When Ga2InAs3 (#156) is calculated with DFT (PBEsol), the volume is 25 Å³/atom. When Al2RhRu (#123) (uniaxial [110] strain of -1%) is calculated with TPSS, the density of states within about 0.2 eV of the Fermi level is 0.409 states/eV per atom and the mean Fermi velocity is 5.488 10⁵ m/s.